First-principles data

Q: What does r2SCAN give for NbIrGa$_{5}$ [P4/mmm] (under 10 GPa)?
A: The volume per atom is 15.4 Å^3/atom.